First-principles data

BEEF-vdW on rescaled rev-vdW-DF2 geometries predicts that I_Al in Al3Ti(110) (Al termination, depth 5.4 Å) (remark: the same calculation in rev-vdW-DF2 missed its lab check on pure metals) has a substitution energy of I for Al (I referenced to gas-phase HI minus ½ H2, Al to solid Al) of 2.17 eV.